DFT results

r²SCAN + SOC run on Al₂RhMn in P4/mmm, #123 finished: magnetocrystalline anisotropy K = 0.60 MJ/m³, MAE = 0.20 meV per magnetic atom, magnetocrystalline anisotropy field μ₀H_A = 2.7 T, hardness parameter κ = 1.54, upper bound on (BH)_max = 63 kJ/m³
r²SCAN + SOC run on Sc4CoPdCu2 in R-3m finished: magnetocrystalline anisotropy K = 0.035 MJ/m³, MAE = 0.029 meV per magnetic atom
r²SCAN + SOC run on CoFe₃Zr₂ in R3̄m, #166 finished: magnetocrystalline anisotropy K = 0.43 MJ/m³, MAE = 0.060 meV per magnetic atom, magnetocrystalline anisotropy field μ₀H_A = 1.2 T, hardness parameter κ = 0.80, upper bound on (BH)_max = 167 kJ/m³
r²SCAN + SOC run on GaPtFe₂ in P4/mmm, #123 finished: magnetocrystalline anisotropy K = 0.21 MJ/m³, MAE = 0.035 meV per magnetic atom